Computed values

HgSnBi2 (space group P4/mmm, No. 123); rVV10 (remark: doubtful: it relaxed to a cell whose proportions differ from the given one's by over 8%); density of states within about 0.2 eV of the Fermi level 0.589 states/eV per atom; mean Fermi velocity 7.740 10⁵ m/s
β-MnB, spins up-up-down-down; PBEsol; net moment 0.00 μB per atom [experiment: MnB (Pnma): saturation moment per atom = 0.96 μB (extrapolated to 0 K)]
CaMnF6 (space group P312, No. 149); PBEsol+U; shear modulus (Hill average) 18.28 GPa; Young's modulus (Hill average) 49.62 GPa; largest spin moment on one atom 2.847 μB; energy relative to the R-3 structure 6.89 meV/atom; Poisson's ratio (Hill average) 0.357; longitudinal speed of sound in a polycrystal 4.971 km/s
La2CrRu3P4 (space group P-4m2); LAK (remark: doubtful); volume 17.7 Å³ per atom
Mn2NbTe4 (space group C2/m, No. 12); r2SCAN; energy of formation -0.47 eV per atom
ZnY (space group Pm-3m, No. 221), on the lattice of MgY; PBEsol; density of states within about 0.2 eV of the Fermi level 1.131 states/eV per atom; mean Fermi velocity 3.291 10⁵ m/s
C8H20AsLiO4 (space group C2/c, No. 15), at 6 GPa; r2SCAN+rVV10; largest spin moment on one atom 0.760 μB
MgBe3Se4 (space group P-43m, No. 215); PET-OMAD-S (machine-learned potential); longitudinal speed of sound in a polycrystal 5.323 km/s; transverse speed of sound in a polycrystal 2.952 km/s; elastic Debye temperature 366.5 K
Hf2CoAl3 (space group P63/mmc, No. 194); r2SCAN; bulk modulus 137 GPa
CoAu3In3Sn (space group Pmm2), spins alternating (010) planes; optPBE-vdW; net moment 0.00 μB per atom
TaW2Se4Te2 (space group P3m1, No. 156); HSE06; density of states within about 0.2 eV of the Fermi level 0.460 states/eV per atom
BeAg2GeO4 (space group I-4, No. 82); r2SCAN; bulk modulus 130 GPa
La2GaAl2Ge (space group P-6m2); PBEsol; energy of formation -0.68 eV per atom
La2NiCu (space group P4/mmm, No. 123); HSE06 (remark: doubtful: it includes the strain energy of another functional's geometry); energy relative to the P21/m structure 44.85 meV/atom
CaNbNO2 (space group I4/mcm); HSE06; calculated smallest direct gap 1.821 eV
HgMg7S6Se2 (space group P3m1); HSE06; calculated band gap 2.39 eV